crystal & space group & case & method & remark & result \\
\hline
Mg2SnSe3 & Immm & - & DFT (PBEsol) & - & hole conductivity effective mass (directional harmonic mean) 0.205 mₑ; isotropic shear modulus μ (Hill approximation) 33.02 GPa; Young's modulus (Voigt–Reuss–Hill average) 83.79 GPa; Poisson's ratio (Hill) 0.269; longitudinal wave speed c$_L$ in a polycrystal 4.595 km/s \\
yttrium tantalate & P$\bar{4}$m2 & - & DFT (PBEsol) & - & hole conductivity effective mass (directional harmonic mean) 1.333 mₑ \\
SnGeN$_2$ & Ima2 & -2.25% biaxial strain in the (001) plane, other dimensions held & DFT-LDA & - & hole conductivity effective mass (directional harmonic mean) 0.574 mₑ \\
YLiOTe & P3m1 & - & LAK & - & hole conductivity effective mass (directional harmonic mean) 0.401 mₑ \\
In$_3$ScN$_4$ & Pc & on the lattice of In3AlN4 & r2SCAN meta-GGA & doubtful & hole conductivity effective mass (directional harmonic mean) 0.510 mₑ \\
Ge$_2$SiN$_4$ & Cc & - & r2SCAN+D3(BJ)-ATM & doubtful & hole conductivity effective mass (directional harmonic mean) 1.304 mₑ \\
LiCu$_3$Al$_4$O$_8$ & C2 & -0.5% biaxial strain in the (010) plane & DFT (PBEsol) & doubtful & hole conductivity effective mass (directional harmonic mean) 6.068 mₑ \\
BN & P63/mmc & +1% biaxial strain in the (0001) plane, other dimensions held & non-SCC DFTB+LJ (tight binding) & doubtful & hole conductivity effective mass (directional harmonic mean) 1.008 mₑ \\
Cs2PbSnI6 & P4/m & - & DFT (PBE) & - & hole conductivity effective mass (directional harmonic mean) 0.111 mₑ \\
bayerite (H$_3$AlO$_3$) & - & -3% biaxial strain in the (100) plane, other dimensions held & PBE+D3(BJ) & - & hole conductivity effective mass (directional harmonic mean) 1.311 mₑ; E$_{strained}$ − E$_{unstrained}$ 10.84 meV/atom; average in-plane stress (tensile positive) -7.790 GPa \\
GaAlAs$_2$ & P3m1 & on the lattice of GaAlP2 & DFT (PBEsol) & - & hole conductivity effective mass (directional harmonic mean) 0.217 mₑ \\
hafnium titanate & Pmmm & +0.75% uniaxial strain along [010] & r2SCAN meta-GGA & - & hole conductivity effective mass (directional harmonic mean) 2.216 mₑ; E$_{strained}$ − E$_{unstrained}$ 0.757 meV/atom; uniaxial tensile stress (negative in compression) 3.139 GPa \\